Simulation summary

formula  symmetry  system  theory  remark  defect formation energy [eV]
CdZnO2  Cm  neutral O vacancy (site 7 of 8), 32-atom cell, from the pure elements  BEEF-vdW  doubtful: it includes the strain energy of another functional's geometry  1.8